compound	symmetry	case	method	result
K3P	P63/mmc	+3.6% biaxial strain in the (0001) plane	DFT-HSE06	calculated band gap 0.71 eV
Cd5Se3Te2	R3m	-	bond-order (force field)	lowest optical phonon at the zone centre (negative if imaginary) 31.14 cm⁻¹